Calculated properties

ordered Zr₀.₅Ti₀.₅Ir₃ [#225] by revTPSS => density of states within about 0.2 eV of the Fermi level 0.729 states/eV per atom
Pd2Pt6Si [Immm], -1.5% uniaxial strain along [010] by DFT (PBEsol) => density of states within about 0.2 eV of the Fermi level 1.008 states/eV per atom, energy relative to the unstrained cell 2.690 meV/atom, uniaxial stress, positive in tension -4.155 GPa
IrNiAg3Pt2 [Cm], on the lattice of IrNiCu2Ag3 by r2SCAN meta-GGA => density of states within about 0.2 eV of the Fermi level 0.661 states/eV per atom, spin polarisation near the Fermi level -31.18 %, largest spin moment on one atom 0.900 μB
gold copper silicide (Au₃Cu₄Si) [#123], at 6 GPa by DFT (PBEsol) => density of states within about 0.2 eV of the Fermi level 0.293 states/eV per atom
Mg₄IrCu₃ intermetallic [#123] by LAK => density of states within about 0.2 eV of the Fermi level 0.380 states/eV per atom
PtAg₇ intermetallic [#225] by r2SCAN meta-GGA => density of states within about 0.2 eV of the Fermi level 0.225 states/eV per atom
Ba₃Au₄In₂ intermetallic [#12], -2.4% uniaxial strain along [010] by r2SCAN meta-GGA => density of states within about 0.2 eV of the Fermi level 0.589 states/eV per atom, energy relative to the unstrained cell 1.237 meV/atom, uniaxial stress, positive in tension -0.467 GPa
bcc elemental tantalum, +3.38% shear strain between [001] and [110] by HSE06 hybrid DFT => density of states within about 0.2 eV of the Fermi level 1.090 states/eV per atom, mean Fermi velocity 6.955 10⁵ m/s